Relaxed structures from a DFT study of a neutral C atom on Si's site in clean Si(001)-2×1

They can include metastable forms and reference structures, such as a clean host or a free molecule. Learned potentials proposed many of the starting structures, and made any amorphous part.

A slab (CH32Si223), relaxed in r2SCAN+rVV10 with the first 64 atoms held:
256
Lattice="15.3748 0 0 0 15.3748 0 0 0 32.5" pbc="T T F"
H 1.133 1.922 6
H 2.711 1.922 6
H 4.977 1.922 6
H 6.554 1.922 6
H 8.82 1.922 6
H 10.398 1.922 6
H 12.664 1.922 6
H 14.242 1.922 6
H 1.133 5.766 6
H 2.711 5.766 6
H 4.977 5.766 6
H 6.554 5.766 6
H 8.82 5.766 6
H 10.398 5.766 6
H 12.664 5.766 6
H 14.242 5.766 6
H 1.133 9.609 6
H 2.711 9.609 6
H 4.977 9.609 6
H 6.554 9.609 6
H 8.82 9.609 6
H 10.398 9.609 6
H 12.664 9.609 6
H 14.242 9.609 6
H 1.133 13.453 6
H 2.711 13.453 6
H 4.977 13.453 6
H 6.554 13.453 6
H 8.82 13.453 6
H 10.398 13.453 6
H 12.664 13.453 6
H 14.242 13.453 6
Si 0 1.922 6.968
Si 3.844 1.922 6.968
Si 7.687 1.922 6.968
Si 11.531 1.922 6.968
Si 0 5.766 6.968
Si 3.844 5.766 6.968
Si 7.687 5.766 6.968
Si 11.531 5.766 6.968
Si 0 9.609 6.968
Si 3.844 9.609 6.968
Si 7.687 9.609 6.968
Si 11.531 9.609 6.968
Si 0 13.453 6.968
Si 3.844 13.453 6.968
Si 7.687 13.453 6.968
Si 11.531 13.453 6.968
Si 0 0 8.327
Si 3.844 0 8.327
Si 7.687 0 8.327
Si 11.531 0 8.327
Si 0 3.844 8.327
Si 3.844 3.844 8.327
Si 7.687 3.844 8.327
Si 11.531 3.844 8.327
Si 0 7.687 8.327
Si 3.844 7.687 8.327
Si 7.687 7.687 8.327
Si 11.531 7.687 8.327
Si 0 11.531 8.327
Si 3.844 11.531 8.327
Si 7.687 11.531 8.327
Si 11.531 11.531 8.327
Si 1.921 -0.001 9.681
Si 5.766 0 9.688
Si 9.61 -0.001 9.68
Si 13.454 0 9.688
Si 1.921 3.843 9.681
Si 5.765 3.843 9.688
Si 9.609 3.844 9.68
Si 13.453 3.844 9.688
Si 1.921 7.687 9.68
Si 5.766 7.688 9.688
Si 9.61 7.688 9.68
Si 13.453 7.688 9.688
Si 1.92 11.531 9.681
Si 5.765 11.532 9.688
Si 9.61 11.532 9.681
Si 13.454 11.532 9.688
Si 1.919 1.921 11.035
Si 5.765 1.921 11.05
Si 9.61 1.921 11.035
Si 13.453 1.922 11.048
Si 1.92 5.765 11.035
Si 5.765 5.766 11.05
Si 9.611 5.766 11.035
Si 13.454 5.766 11.049
Si 1.92 9.609 11.035
Si 5.765 9.61 11.05
Si 9.611 9.61 11.035
Si 13.454 9.609 11.048
Si 1.917 13.452 11.037
Si 9.612 13.453 11.037
Si 5.765 13.453 11.05
Si 13.457 13.454 11.051
Si 0.006 1.921 12.403
Si 3.832 1.921 12.399
Si 7.697 1.92 12.399
Si 11.525 1.922 12.4
Si 0.008 5.766 12.404
Si 3.834 5.766 12.4
Si 7.697 5.766 12.4
Si 11.525 5.766 12.4
Si 0.007 9.608 12.403
Si 3.833 9.61 12.4
Si 7.697 9.61 12.399
Si 11.525 9.61 12.4
Si 0.007 13.454 12.412
Si 3.832 13.452 12.399
Si 7.697 13.454 12.401
Si 11.528 13.453 12.402
Si 0.005 0.005 13.771
Si 3.82 -0.001 13.757
Si 7.697 0 13.761
Si 11.519 0.001 13.759
Si 0.016 3.843 13.761
Si 3.832 3.843 13.757
Si 7.706 3.843 13.756
Si 11.526 3.843 13.759
Si 0.007 7.688 13.764
Si 3.824 7.689 13.757
Si 7.698 7.688 13.758
Si 11.518 7.688 13.758
Si 0.015 11.527 13.767
Si 3.831 11.532 13.759
Si 7.707 11.531 13.758
Si 11.528 11.53 13.76
Si 13.443 0.003 15.107
Si 1.925 3.845 15.147
Si 5.77 3.841 15.083
Si 9.617 3.842 15.141
Si 13.459 3.841 15.096
Si 1.917 7.691 15.148
Si 5.759 7.689 15.085
Si 9.608 7.688 15.142
Si 13.446 7.685 15.098
Si 5.769 11.531 15.084
Si 9.62 11.532 15.141
Si 13.457 11.523 15.104
Si 5.754 15.373 15.083
Si 9.611 15.373 15.142
Si 1.916 0.009 15.155
Si 1.926 11.531 15.151
Si 5.759 1.918 16.428
Si 5.766 5.764 16.426
Si 13.454 5.762 16.445
Si 5.765 9.611 16.432
Si 13.446 13.448 16.448
Si 5.76 13.452 16.43
Si 1.929 1.933 16.53
Si 9.617 1.92 16.51
Si 13.451 1.929 16.458
Si 1.921 5.768 16.515
Si 9.613 5.764 16.509
Si 1.928 9.609 16.524
Si 9.618 9.611 16.51
Si 13.452 9.599 16.459
Si 1.907 13.457 16.517
Si 9.614 13.452 16.514
Si 7.647 1.904 17.808
Si 15.34 1.927 17.849
Si 3.887 5.772 17.827
Si 7.648 5.763 17.818
Si 11.569 5.757 17.84
Si 15.338 5.768 17.84
Si 3.894 9.611 17.844
Si 7.654 9.617 17.817
Si 15.343 9.608 17.849
Si 3.873 13.463 17.821
Si 7.646 13.451 17.82
Si 3.896 1.948 17.852
Si 11.564 1.929 17.856
Si 11.564 9.597 17.855
Si 11.567 13.443 17.85
Si 15.323 13.454 17.85
Si 3.92 0.008 19.18
Si 15.33 0.004 19.21
Si 7.599 3.823 19.151
Si 3.906 3.881 19.219
Si 11.55 3.853 19.226
Si 15.305 3.852 19.204
Si 3.95 7.679 19.196
Si 7.665 7.693 19.162
Si 11.613 7.664 19.21
Si 15.363 7.683 19.207
Si 3.862 11.548 19.182
Si 7.598 11.535 19.179
Si 11.551 11.517 19.217
Si 15.273 11.529 19.21
Si 7.653 15.367 19.18
Si 11.615 15.372 19.201
Si 1.951 0.008 20.428
Si 9.531 3.794 20.431
Si 1.912 3.869 20.442
Si 9.623 7.61 20.434
Si 1.984 7.686 20.441
Si 1.881 11.544 20.43
Si 9.555 11.493 20.442
Si 9.635 15.332 20.423
Si 5.789 0.007 20.643
Si 5.723 11.564 20.641
Si 13.472 0.007 20.694
Si 13.431 3.842 20.673
Si 5.793 3.891 20.683
Si 5.835 7.685 20.658
Si 13.496 7.691 20.668
Si 13.406 11.52 20.703
Si 1.927 1.935 21.753
Si 9.591 1.866 21.762
Si 9.444 5.685 21.804
Si 2.034 5.777 21.8
Si 9.57 9.544 21.753
Si 1.914 9.62 21.756
Si 9.595 13.417 21.767
Si 1.913 13.465 21.767
Si 5.754 1.934 22.024
Si 5.73 9.636 22.008
Si 13.446 1.938 22.101
Si 6.1 5.806 22.115
Si 13.485 5.771 22.053
Si 13.427 9.583 22.107
Si 5.756 13.476 22.059
Si 13.434 13.454 22.096
C 7.877 5.844 22.995
Si 11.404 5.85 23.239
Si 3.742 1.834 23.281
Si 11.389 1.82 23.325
Si 0.13 2.044 23.312
Si 7.744 2.185 23.274
Si 0.166 5.664 23.317
Si 3.943 5.886 23.331
Si 3.732 9.527 23.287
Si 11.351 9.453 23.313
Si 0.115 9.704 23.318
Si 7.72 9.671 23.264
Si 0.105 13.351 23.322
Si 7.789 13.427 23.29
Si 3.73 13.585 23.305
Si 11.391 13.563 23.327
Si 8.519 7.494 23.731
Si 1.003 0.007 24.042
Si 2.94 3.892 24.03
Si 10.485 3.888 23.975
Si 1.043 7.685 24.049
Si 10.509 11.515 24.031
Si 2.857 11.552 24.041
Si 8.646 0.16 24.05
Si 8.173 4.323 24.335
Si 10.673 7.587 24.678
Si 3.278 7.703 24.745
Si 8.29 11.523 24.696
Si 3.227 0.028 24.759
Si 10.866 0.018 24.783
Si 0.711 3.855 24.765
Si 0.636 11.529 24.766

A slab (CH32Si223), relaxed in r2SCAN+rVV10 with the first 64 atoms held:
256
Lattice="15.3748 0 0 0 15.3748 0 0 0 32.5" pbc="T T F"
H 1.133 1.922 6
H 2.711 1.922 6
H 4.977 1.922 6
H 6.554 1.922 6
H 8.82 1.922 6
H 10.398 1.922 6
H 12.664 1.922 6
H 14.242 1.922 6
H 1.133 5.766 6
H 2.711 5.766 6
H 4.977 5.766 6
H 6.554 5.766 6
H 8.82 5.766 6
H 10.398 5.766 6
H 12.664 5.766 6
H 14.242 5.766 6
H 1.133 9.609 6
H 2.711 9.609 6
H 4.977 9.609 6
H 6.554 9.609 6
H 8.82 9.609 6
H 10.398 9.609 6
H 12.664 9.609 6
H 14.242 9.609 6
H 1.133 13.453 6
H 2.711 13.453 6
H 4.977 13.453 6
H 6.554 13.453 6
H 8.82 13.453 6
H 10.398 13.453 6
H 12.664 13.453 6
H 14.242 13.453 6
Si 0 1.922 6.968
Si 3.844 1.922 6.968
Si 7.687 1.922 6.968
Si 11.531 1.922 6.968
Si 0 5.766 6.968
Si 3.844 5.766 6.968
Si 7.687 5.766 6.968
Si 11.531 5.766 6.968
Si 0 9.609 6.968
Si 3.844 9.609 6.968
Si 7.687 9.609 6.968
Si 11.531 9.609 6.968
Si 0 13.453 6.968
Si 3.844 13.453 6.968
Si 7.687 13.453 6.968
Si 11.531 13.453 6.968
Si 0 0 8.327
Si 3.844 0 8.327
Si 7.687 0 8.327
Si 11.531 0 8.327
Si 0 3.844 8.327
Si 3.844 3.844 8.327
Si 7.687 3.844 8.327
Si 11.531 3.844 8.327
Si 0 7.687 8.327
Si 3.844 7.687 8.327
Si 7.687 7.687 8.327
Si 11.531 7.687 8.327
Si 0 11.531 8.327
Si 3.844 11.531 8.327
Si 7.687 11.531 8.327
Si 11.531 11.531 8.327
Si 1.921 0 9.68
Si 5.766 0 9.688
Si 9.61 0 9.68
Si 13.454 0 9.688
Si 1.921 3.844 9.681
Si 5.765 3.843 9.688
Si 9.609 3.844 9.68
Si 13.453 3.844 9.688
Si 1.921 7.687 9.681
Si 5.765 7.687 9.688
Si 9.61 7.687 9.68
Si 13.454 7.687 9.688
Si 1.921 11.532 9.681
Si 5.765 11.531 9.688
Si 9.61 11.532 9.68
Si 13.454 11.532 9.688
Si 1.919 1.921 11.035
Si 5.765 1.921 11.05
Si 9.611 1.922 11.035
Si 13.454 1.922 11.049
Si 1.92 5.765 11.037
Si 5.765 5.765 11.05
Si 9.611 5.765 11.036
Si 1.919 9.609 11.035
Si 5.765 9.61 11.049
Si 9.611 9.61 11.035
Si 13.454 9.609 11.048
Si 1.917 13.454 11.036
Si 5.765 13.453 11.05
Si 9.612 13.453 11.036
Si 13.455 5.765 11.05
Si 13.457 13.453 11.051
Si 0.006 1.921 12.404
Si 3.833 1.922 12.399
Si 7.697 1.92 12.399
Si 11.525 1.922 12.4
Si 0.008 5.765 12.406
Si 3.834 5.765 12.4
Si 7.697 5.765 12.4
Si 11.525 5.765 12.401
Si 0.006 9.609 12.403
Si 3.832 9.61 12.399
Si 7.697 9.61 12.399
Si 11.525 9.61 12.4
Si 0.008 13.453 12.411
Si 3.831 13.455 12.397
Si 7.697 13.454 12.4
Si 11.528 13.453 12.401
Si 0.007 0.004 13.771
Si 3.822 0 13.757
Si 7.698 0 13.761
Si 11.52 0.001 13.759
Si 0.015 3.841 13.765
Si 3.832 3.842 13.758
Si 7.707 3.842 13.757
Si 11.527 3.843 13.76
Si 0.009 7.688 13.764
Si 3.826 7.688 13.757
Si 7.699 7.688 13.758
Si 11.519 7.688 13.758
Si 0.011 11.527 13.768
Si 3.825 11.534 13.755
Si 7.705 11.531 13.757
Si 11.527 11.531 13.759
Si 5.756 0.001 15.085
Si 13.445 0.003 15.105
Si 1.926 3.841 15.149
Si 5.771 3.841 15.084
Si 9.618 3.841 15.142
Si 13.458 3.841 15.101
Si 1.919 7.688 15.148
Si 5.76 7.689 15.085
Si 9.61 7.689 15.141
Si 13.448 7.689 15.097
Si 5.763 11.535 15.076
Si 9.619 11.533 15.14
Si 13.454 11.528 15.106
Si 9.612 15.372 15.142
Si 1.919 0.005 15.154
Si 1.922 11.527 15.152
Si 5.766 1.921 16.434
Si 5.77 5.763 16.427
Si 13.458 5.767 16.444
Si 5.759 9.617 16.423
Si 5.754 13.452 16.426
Si 1.932 1.927 16.532
Si 9.622 1.918 16.511
Si 13.453 1.924 16.459
Si 1.925 5.765 16.515
Si 9.618 5.766 16.507
Si 1.928 9.605 16.527
Si 9.618 9.613 16.508
Si 13.451 9.603 16.458
Si 1.902 13.453 16.517
Si 9.611 13.452 16.514
Si 13.439 13.453 16.453
Si 7.656 1.907 17.815
Si 3.892 5.763 17.827
Si 7.655 5.765 17.817
Si 11.574 5.764 17.838
Si 15.342 5.767 17.84
Si 3.896 9.602 17.846
Si 7.646 9.63 17.802
Si 15.342 9.605 17.85
Si 3.867 13.449 17.818
Si 7.639 13.451 17.814
Si 3.901 1.935 17.854
Si 11.567 1.921 17.859
Si 15.343 1.923 17.85
Si 11.563 9.604 17.857
Si 11.559 13.452 17.858
Si 15.317 13.457 17.852
Si 7.652 7.71 19.142
Si 11.589 0 19.226
Si 15.313 0.004 19.217
Si 7.628 3.83 19.158
Si 3.915 3.869 19.218
Si 11.579 3.854 19.21
Si 15.316 3.85 19.201
Si 3.955 7.668 19.198
Si 11.612 7.673 19.212
Si 15.361 7.681 19.21
Si 3.863 11.537 19.187
Si 7.595 11.539 19.176
Si 11.547 11.527 19.221
Si 15.274 11.529 19.205
Si 3.907 15.363 19.178
Si 7.643 15.361 19.176
Si 1.938 0.001 20.428
Si 9.577 3.835 20.429
Si 1.921 3.863 20.442
Si 1.988 7.681 20.439
Si 9.604 7.711 20.41
Si 1.879 11.537 20.43
Si 9.547 11.537 20.445
Si 9.6 15.349 20.454
Si 5.725 11.545 20.646
Si 5.778 15.346 20.633
Si 13.454 0.013 20.711
Si 13.449 3.842 20.672
Si 5.811 3.873 20.674
Si 5.845 7.67 20.66
Si 13.495 7.685 20.674
Si 13.409 11.52 20.696
Si 9.587 5.781 21.735
Si 1.915 1.927 21.752
Si 9.603 1.912 21.761
Si 2.051 5.772 21.797
Si 1.92 9.613 21.757
Si 9.563 9.609 21.757
Si 9.573 13.44 21.799
Si 1.905 13.458 21.766
Si 5.726 1.902 21.993
Si 5.742 9.615 22.016
Si 13.418 1.949 22.115
Si 6.128 5.778 22.104
Si 13.493 5.763 22.06
Si 13.438 9.588 22.098
Si 5.756 13.449 22.073
Si 13.433 13.447 22.096
C 7.939 5.793 22.968
Si 7.716 1.996 23.238
Si 11.417 5.799 23.233
Si 3.731 1.813 23.275
Si 0.115 2.042 23.31
Si 11.344 1.957 23.337
Si 0.179 5.658 23.308
Si 3.963 5.876 23.324
Si 3.74 9.513 23.289
Si 11.364 9.483 23.292
Si 7.732 9.611 23.277
Si 0.12 9.697 23.319
Si 0.1 13.343 23.326
Si 7.766 13.312 23.349
Si 11.393 13.541 23.333
Si 3.72 13.57 23.301
Si 8.649 4.139 23.65
Si 8.599 7.454 23.694
Si 0.987 0.004 24.042
Si 2.956 3.88 24.021
Si 1.054 7.677 24.046
Si 2.857 11.536 24.042
Si 10.493 11.507 24.039
Si 8.683 15.367 24.051
Si 10.764 3.943 24.512
Si 10.732 7.596 24.607
Si 10.885 0.046 24.693
Si 3.292 7.689 24.745
Si 3.213 0.013 24.756
Si 0.73 3.851 24.753
Si 8.276 11.432 24.755
Si 0.638 11.52 24.768
